First-principles data

adsorbed MoF6 on tetragonal MoSi2(112) (Si termination, 7.3 F/nm² preadsorbed), slab cell with a surface area of 1.24 nm² by rev-vdW-DF2 (remark: the surface itself rearranges; the layer rearranges into a higher form than its reference, and a lower one may exist; may include a further rebuilding of the surface) => d_min(F–Si), adsorbate F to surface Si 1.71 Å, d_max(Mo-F) within the adsorbate 2.26 Å
atomic F adsorbed on Si-terminated TaSi2(10-12) precovered with 3.9 Cl per nm², 1.53 nm² cell by rev-vdW-DF2 => d_min(F–Si), adsorbate F to surface Si 1.63 Å